Computed values

crystal  space group  case  method  remark  result
Cu (copper)  Fm-3m  cleavage through a sheet of Ag on Cu sites in the (111) plane, 1 Ag per 4 primitive in-plane unit cells (planar density 4.52 × 10¹⁴ cm⁻²), electrically neutral cell, fracture plane between layers initially 2.06 Å apart  r²SCAN+rVV10 on r²SCAN geometries  not checked against measurements  Griffith work of fracture after relaxation (both fracture surfaces together) 3.32 J m-2
cerium-doped o-HfO2 (Pbcn), dopant content 6.25% of cation sites  -  epitaxial constraint: polar phase (001), biaxial strain +2%, orientation of lowest energy for this phase, 1 SQS, Hf30Ce2O64  r²SCAN+rVV10  -  Ce effective coordination number 5.9; mean bond length at Ce sites 2.259 angstrom; Hf effective coordination number 5.9; mean bond length at Hf sites 2.110 angstrom; O effective coordination number 2.9; mean bond length at O sites 2.116 angstrom
NiAl (CsCl structure) Σ3 (111)[1-10] STGB containing S substituted for Al  -  solute coverage 1.76 atoms/nm²  r2SCAN meta-GGA  not checked against measurements  segregation energy from the same sort of site in bulk NiAl (negative if bound) at the most stable site -0.96 eV
bare Co(0001)  -  ordered monolayer of the phosphonic acid C8H19O3P (R-PO(OH)2 → RPO3H* + ½ H2, R = octyl), 3.17 molecules per nm², 1 per cell  rev-vdW-DF2  -  tail gauche bond count 0 per cell; mean molecule–substrate bond count 2 per molecule; mean bond length between adsorbate O and surface Co 2.00 angstrom
a-Si3N4 with 4.3 NH2/nm² and 4.3 NH/nm²  -  reaction N-[C4H8O]* + Hf(OtBu)4 → N-Hf(OtBu)3* + [C4H8O]OtBu* (Hf(OtBu)4 = tetrakis(tert-butoxo)hafnium) at a full inhibitor layer of butanal (bound by butanal → C4H8O*; 0.9 per nm²), 1.16 nm² supercell, gas pressure 10 Pa  transition-state theory on optB88-vdW//r²SCAN+rVV10  not checked against measurements; a higher saddle may lie on the way; an unconfirmed saddle; crowded by its periodic images; its edge-sharing tetrahedra may be unusually reactive; one patch of a glass that a learned potential made; the product can fall back, so it assumes a further step that takes 1 s; the slab has a lower form; with estimated vibrations  log10 of the net rate per site in s⁻¹ at 150 °C, ignoring competing reactions -20.4; log10 of the net rate per site in s⁻¹ at 250 °C, ignoring competing reactions -17.3; log10 of the net rate per site in s⁻¹ at 350 °C, ignoring competing reactions -17.5
a-HfO2 (6.7 OH/nm²)  -  reaction [C2H3O2]* + HfCp2Me2 → Me* + [C2H3O2]Hf(C5H5)2Me* (HfCp2Me2 = bis(cyclopentadienyl)dimethylhafnium) at a full inhibitor layer of acetic acid (bound by AcOH + OH* → C2H3O2* + H2O; 6.7 per nm²), 1.19 nm² supercell, gas pressure 10 Pa  transition-state theory on HSE06-D3(BJ)//r²SCAN+rVV10  not checked against measurements; from a constrained structure, not a true saddle; one patch of a glass that a learned potential made; with estimated vibrations  Arrhenius Ea of the reaction from the adsorbed state at 250 °C 1.86 eV; base-10 logarithm of the unimolecular rate constant from the adsorbed state in s⁻¹ at 250 °C -6.6; log10 of the backward rate constant (s⁻¹) at 250 °C 11.9; log10 of the one-way (forward) rate per site in s⁻¹ at 250 °C, with no reverse reaction -13.4
elementary step SiCl3N(CH3)2* → N(CH3)2* + SiCl3* over the Si termination of hexagonal MoSi2(10-11)  -  -  RPBE//rev-vdW-DF2  -  apparent activation barrier, referenced to the gas-phase reactant 1.92 eV
non-crystalline InGaZnO4 formed by cooling at 270 kelvin per picosecond  -  Zn atom (bonded to 4 O; to 5 O without the defect; 3.28 Å from the defect) at an O vacancy holding two H (charge +2; as one H on metal and a hydroxyl; the missing O was bonded to 1 In, 1 Ga and 2 Zn; nearest metals Ga at 1.8 Å, Zn at 2.1 Å, In at 2.3 Å, Zn at 2.5 Å and Zn at 3.3 Å)  r2SCAN meta-GGA  not checked against measurements; a learned potential made the glass; without the cell's charged background, about 0.2 eV higher per unit of positive charge; with the core hole its sign may differ  initial-state Zn 1s core-level binding energy shift relative to the Zn average in the defect-free film 0.20 eV; initial-state Zn 1s core-level binding energy shift relative to the same atom in the defect-free structure 0.55 eV